First-principles data

Q: What does r²SCAN+rVV10 give for Bi₂FeF₈(110) surface in C2/m (11.5 Å thin film)?
A: The magnetic moment is 0.36 μ_B/atom.

Q: What does r²SCAN+rVV10 give for the (101) surface of TiNi2Si3 in I4/mmm (11.0 Å film)?
A: The mean density of states in a window of roughly ±0.2 eV centred on E_F is 0.423 states/eV per atom.

Task: estimate the DFT (PBEsol) result for Fe₃Si in P4/mmm.
Answer: a-axis lattice constant 3.872 Å and lattice constant c 2.790 Å

Task: estimate the PET-OMat-S (machine-learned potential) result for Ni₂PdP(001) surface in Cmcm (9.7 Å thin film).
Answer: surface formation energy 1.79 J/m²

Task: estimate the BEEF-vdW result for AlGa₂BAs₄(112̄0) surface in R3m (5.8 Å thin film).
Answer: calculated E_gap 0.26 eV

Q: What does LDA+U+SOC give for PuCl₃(0001) surface in P6₃/m (8.3 Å thin film)?
A: The highest spin moment of any atom is 4.643 μB and the magnitude of the largest atomic orbital magnetic moment is 3.819 μB.

Experiment gives undoped SnBaO3 (perovskite, Pm-3m) a band gap of 3.1 eV.
Task: estimate the optB88-vdW result for substitutional strontium on the barium site in SnBaO₃ in Imma (substituted fraction x = 1/6).
Answer: calculated widest gap in the density of states around E_F 1.087 eV and calculated E_LUMO − E_HOMO 1.087 eV

Q: What does HSE06 hybrid DFT give for a neutral Al vacancy in Ta3AlB8 in P6/mmm (48-atom cell)?
A: The mean density of states in a window of roughly ±0.4 eV centred on E_F is 0.197 states/eV per atom.

Q: What does r2SCAN meta-GGA give for a neutral silicon monovacancy in Lu₂Si₂O₇ in P2₁/c (44-atom simulation cell, with respect to the elemental phases)?
A: The defect formation enthalpy ΔH_f is 15.69 eV.

Q: What does HSE06 hybrid DFT give for In₃NPSb in Cm?
A: The mean density of states in a window of roughly ±0.4 eV centred on E_F is 0.097 states/eV per atom.

Task: estimate the PET-OMat-S (machine-learned potential) result for a neutral sulfur monovacancy (site 2 of 6) in ZnHg₅S₆ in P3m1 (36-atom simulation cell, with respect to the elemental phases).
Answer: defect formation enthalpy ΔH_f 1.08 eV

Q: What does PBEsol+SOC give for D03 PrMg₃(110) surface (5.2 Å thin film)?
A: The workfunction is 3.46 eV.

Task: estimate the MACE-MPA-0+D3(BJ) (machine-learned potential) result for a neutral zinc monovacancy (site 1 of 3) in ZnMgSe₂ in Cm (24-atom simulation cell, with respect to the elemental phases).
Answer: defect formation enthalpy ΔH_f 3.12 eV

Q: What does r²SCAN+D3(BJ) give for F substituting for N in pyrite-type PdN2 in Pa-3 (1 in 32) (remark: doubtful)?
A: The substitutional energy is -0.22 eV.

Q: What does DFT (PBEsol) give for Al₂La₃Mg(101̄0) surface in P3̄m1 (9.3 Å thin film)?
A: The surface formation energy is 1.00 J/m².

Q: What does HSE06+D3(BJ) give for substitutional tantalum on the tin site (next to 6 Se) in SnHfS₂Se₂ in P3m1 (substituted fraction x = 1/8) (remark: doubtful)?
A: The calculated widest gap in the density of states around E_F is 0.680 eV, the net spin magnetization integrated over the cell is 0.000 μB and the highest spin moment of any atom is 0.000 μB.